Simulation summary

Crystal, Space group, System, Functional, Remark, Surface energy γ [J/m2]
CdNa2O4Ti(100) surface, "I-4, #82", 12.7 Å film, DFT-PBEsol, -, 0.84
Al4CoRh5(110) surface, "P4/mmm, #123", 8.3 Å film, DFT-PBEsol, -, 2.19
LaMn2SiN, Cmcm, "(100) surface, 7.6 Å film", DFT-PBEsol, not the ground state, 1.96
AgCu3Ni2Sn2, R-3m, "(11-20) surface, 4.3 Å film", hybrid DFT (HSE06), doubtful: it includes the strain energy of another functional's geometry, 1.05
CaNi4Sb2(100) surface, "P42/mnm, #136", 3.8 Å film, MACE-MPA-0 (machine-learned potential), -, 1.10
Br4Cl2TiTl2(001) surface, "C2/m, #12", 11.7 Å film, hybrid DFT (HSE06), -, 0.03
HfCuGe2, P4/nmm, "(101) surface, 3.5 Å film", PET-OMat-S (machine-learned potential), -, 1.34
CuTe2Zn(11-20) surface, "P3m1, #156", 4.1 Å film, SevenNet-0 (machine-learned potential), -, 0.17